Crystal, Symmetry, System, Functional, Surface energy [J/m2]
Cu2Be3B, No. 166, (11-20) surface plane, DFT-PBEsol, 1.97